First-principles data

LAK on r²SCAN geometries run on amorphous InGaZnO4 of low density (4.75 g/cm³), In atom (bonded to 5 O; to 6 O without the defect; 3.00 Å from the defect) at interstitial H (charge -1; as a hydroxyl; nearest metals Ga at 2.4 Å, Zn at 2.5 Å, In at 2.5 Å, Zn at 3.0 Å and In at 3.0 Å) (remark: such values missed their lab check, which had only other elements; a learned potential made the glass; it may ionize in a larger cell; metals trap two of the electrons, and in HSE06 such forms are almost never as stable as charge +1) finished: quadrupole coupling constant C_Q of ¹¹⁵In = -349 MHz